DFT results

Compound & Symmetry & System & Theory & Remark & Result \\
\hline
Ir(111) with one fcc-bound O atom per four top-layer Ir atoms (2×2 periodicity) & - & surface Ir atom (bonded to 9 Ir, and to Si of the adsorbate; 1.2 Å below the adsorbate-free surface's top heavy atom) beside intact adsorbed SiCl2, areal coverage of 0.98 per square nanometer & r2SCAN on r2SCAN+rVV10 geometries & a bond of the surface opens & Q_Bader of Ir (ground state) -0.56 e; Bader charge on core-ionised Ir, counting the hole's positive charge -0.67 e \\
orthorhombic ZrSi2 & Cmcm & diffusion of interstitial Ir, c < a < b setting & r2SCAN & - & net Bader charge of the Ir atom in the transition state -2.04 e; transition-state iridium magnetic moment 0 Bohr magnetons; relaxation volume at the saddle point 17.8 Å³; nearest iridium-silicon distance at the transition state 2.28 Å; nearest iridium-zirconium distance at the transition state 2.79 Å \\
sp²-bonded a-BN with one extra Ir atom & - & charge state q = +2, lowest-energy site per supercell, averaged over supercells & r2SCAN & the glass is a bond-switching model; an electronic state is unsure & Bader charge of Ir 0.64 e; total spin magnetic moment 1 Bohr magnetons \\
interstitial Ir impurity in hydrogenated silicon carbonitride dielectric (amorphous SiCN:H, [H] = 39 at.%) & - & q = +1, mean over supercells & r2SCAN & the glass is a bond-switching model & q_Bader(Ir) at the migration saddle -0.39 e; elastic strain energy of the glass network at the migration transition state 5.71 eV \\